Calculated properties

amorphous InGaZnO4 (a-InGaZnO4), O atom (bonded to 2 In, 1 Ga and 1 Zn; 2.90 Å from the defect) at an O vacancy holding two H (charge 0; as two H on metals; the missing O was bonded to 2 In and 1 Ga; nearest metals In at 2.0 Å, Ga at 2.0 Å, In at 2.9 Å, Ga at 3.6 Å and Ga at 3.9 Å) by r²SCAN (remark: such values missed their lab check; a learned potential made the glass; includes a lasting rearrangement of the glass) => quadrupole coupling C_Q of ¹⁷O 3.30 MHz, field-gradient asymmetry η 0.79
the (10-15) twin boundary in WC-type TaN by LAK + Landauer transport (remark: the same calculation in r2SCAN missed its lab check on pure metals' clean boundaries; sensitive to the cell, as the crystal has few channels) => specific resistance 108 fΩ m², mean electron reflection probability 66.7 %, Landauer conductance per area 0.006193 ×10¹⁵ S/m²
gas-phase dissociation RhCp(chd)⁺ → RhCp + chd⁺, chd: 1,3-cyclohexadiene by ωB97M-V//ωB97X-D3(BJ) (remark: not checked against measurements) => dissociation energy at 0 K 4.41 eV
rutile stannic oxide [P42/mnm], Co_Sn by HSE (remark: less sure for a partly filled d or f shell; a charge may not be stable; the host's gap may be too narrow; this method missed its lab check) => transition level above valence band (-1/-2) 2.84 eV, transition level below conduction band (-1/-2) 0.02 eV